YAg₂Al₂(110) surface (P4/nmm) (8.5 Å film) was studied in DFT-r2SCAN, where its avg. NN distance r_NN equals 2.686 Å, its slab thickness d between the centres of the outermost atoms equals 6.880 Å and its shortest interatomic contact equals 2.479 Å.